{"formula": "gallium grain-boundary diffusion along the CSL Σ5 (310)[001] symmetric tilt boundary in face-centred cubic copper", "xc": "DFT (PBEsol)", "remark": "the same calculation in r2SCAN missed its lab check", "segregation energy from the Cu lattice interior, most stable bulk site as reference (negative = stable segregation) [eV]": -0.21}